Computed values

diamond cubic silicon, substitutional phosphorus / r2SCAN with HSE06 band edges + a hydrogenic model with r2SCAN's band mass (remark: this method missed its lab check) / (+1/0) donor level above the valence band 1.11 eV / donor ionization energy (+1/0) 0.03 eV [lab value: Si (Fd-3m): defect level above the valence band 1.056 eV (for P, donor); Si (cubic, Fd-3m): defect level below the conduction band 45 meV, or 0.045 eV (for P, 298 K, donor)]
ordered InAs<sub>0.25</sub>P<sub>0.75</sub> (space group P-43m, No. 215), tantalum interstitial, an ordered alloy / G₀W₀@r2SCAN + r2SCAN+rVV10 relaxation energies (remark: a lower state may be missing; spin-orbit coupling matters here, and is left out; less sure for a partly filled d or f shell; a charge may not be stable; an unsure finite-size correction; not converged with the cell's size; not checked against measurements) / (+5/+4) transition level above the valence band 0.30 eV
rutile germania (space group P4<sub>2</sub>/mnm, No. 136), boron on the oxygen site / DD-RSH-CAM (remark: an unsure finite-size correction; the host's gap may be too wide) / (+5/+3) transition level above the valence band 3.16 eV / (+5/+3) transition level below the conduction band 2.08 eV
N_O defect in a-Ga-Zn-O (Ga/Zn = 5/1), at an O site originally bonded to Ga at 1.84 Å, Ga at 1.86 Å, Zn at 2.03 Å / r²SCAN (remark: a learned potential made the glass; not checked against measurements, and a related check on crystals missed; one site in one model) / (+1/-1) transition level above the valence band 0.90 eV
alpha-Al2O3 (space group R-3c), Na on Al's site / DD-RSH-CAM (remark: the host's gap may be too wide) / acceptor ionization energy (0/-1) 1.88 eV / (0/-1) acceptor level below the conduction band 8.10 eV / (-1/-2) double acceptor level above the valence band 2.88 eV / (-1/-2) double acceptor level below the conduction band 7.10 eV
baddeleyite-type hafnia, ruthenium on the hafnium site, net spin 1 μB at charge -3 and 0 μB at charge -4, in a metastable form at charge -3 / r²SCAN (remark: one charge is never the lowest (negative U); this method missed its lab check) / (-3/-4) transition level above the valence band 3.86 eV / (-3/-4) transition level below the conduction band 0.72 eV
PZT 50/50 (space group R3m, No. 160), ruthenium on the titanium site / G₀W₀@r2SCAN + r2SCAN relaxation energies (remark: less sure for a partly filled d or f shell; a charge may not be stable; the host's gap is unsure; a doubtful quasiparticle; not converged with the cell's size; not checked against measurements) / (+4/+3) transition level above the valence band 0.43 eV
beta-Ga2O3 (space group C2/m), interstitial Ag / DD-RSH-CAM (remark: a lower state may be missing; less sure for a partly filled d or f shell; a charge may not be stable; the carriers may be the host's own; the host's gap may be too wide; this method missed its lab check) / (+4/+3) transition level above the valence band 0.59 eV / (+4/+3) transition level below the conduction band 5.16 eV
cubic calcium fluoride, arsenic interstitial / G₀W₀@r2SCAN + r2SCAN relaxation energies (remark: a lower state may be missing; a charge may not be stable; the host's gap may be too narrow; not converged with the cell's size; not checked against measurements) / (+1/0) donor level above the valence band 7.55 eV / acceptor ionization energy (0/-1) 7.60 eV
c-boron nitride, lithium interstitial / DD-RSH-CAM + a hydrogenic model with r2SCAN's band mass (remark: a lower state may be missing; this method missed its lab check) / (+1/0) donor level above the valence band 6.43 eV / donor ionization energy (+1/0) 0.11 eV
indium(III) antimonide-I, magnesium on the indium site / DD-RSH-CAM + a hydrogenic model with r2SCAN's band mass (remark: an unsure finite-size correction; spin-orbit coupling matters here, and is left out; this method missed its lab check) / acceptor ionization energy (0/-1) 0.02 eV / (0/-1) acceptor level below the conduction band 0.42 eV [lab value: InSb (F-43m): defect level above the valence band 0.0099 eV (for Mg, acceptor)]
Ru interstitial in hydrogenated amorphous silicon carbonitride (a-SiCN:H, 21 at.% H), mean over cells' lowest sites / HSE06 on r2SCAN geometries (remark: not checked against measurements; the glass is a bond-switching model; the guest binds to a flaw of the glass in some cells) / (+1/0) donor level above the valence band 0.57 eV / acceptor ionization energy (0/-1) 2.41 eV
3R-MoS2 (space group R3m), interstitial Ta / DD-RSH-CAM (remark: a lower state may be missing; spin-orbit coupling matters here, and is left out; a less sure level; may be too deep; less sure for a partly filled d or f shell; this method missed its lab check) / (+1/0) donor level above the valence band 1.16 eV / donor ionization energy (+1/0) 0.22 eV
Ti replacing one P atom in isolated phosphorene / r2SCAN+rVV10+SOC (remark: such values missed their lab check) / (+1/0) donor level above the valence band -0.38 eV / donor ionization energy (+1/0) 1.41 eV / ε(+1/0) − E<sub>vac</sub> -5.57 eV / acceptor ionization energy (0/-1) 1.16 eV / (0/-1) acceptor level below the conduction band -0.13 eV / ε(0/-1) − E<sub>vac</sub> -4.03 eV
ordered In<sub>0.125</sub>Al<sub>0.875</sub>N (space group Cm, No. 8), boron on the nitrogen site, an ordered alloy, on the 2a site with 4 Al neighbours at a mean 1.94 Å / DD-RSH-CAM / (-1/-2) double acceptor level above the valence band 3.89 eV / (-1/-2) double acceptor level below the conduction band 1.34 eV
rhombohedral perovskite LAO, hydrogen interstitial / r2SCAN with HSE06 band edges (remark: r2SCAN misplaces the host's 4f levels; a lower state may be missing; a charge may not be stable; the host's gap may be too narrow) / (+1/-1) transition level above the valence band 4.21 eV / (+1/-1) transition level below the conduction band 1.11 eV